Computed values

- VNbCB (space group R3m, No. 160), on the lattice of VNbCN: PBEsol DOS within ~0.2 eV of EF 0.435 states/eV per atom, mean Fermi velocity ⟨vF⟩ 3.928 10⁵ m/s, Drude ħω_p (rms average over x, y and z) 4.451 eV, unscreened plasma energy in the basal plane 4.397 eV, intraband plasma frequency ωp (E ∥ c) 4.557 eV, directionally averaged resistivity–mean free path product 10.61 10⁻¹⁶ Ω m²
- HfTaNb₂C₄ (space group I4̄m2, No. 119): PBEsol DOS within ~0.2 eV of EF 0.305 states/eV per atom, Voigt–Reuss–Hill shear modulus 223.4 GPa, Hill Young's modulus EH 540.0 GPa, second-order elastic constant C11 703.5 GPa, second-order elastic constant C12 107.8 GPa, second-order elastic constant C13 111.7 GPa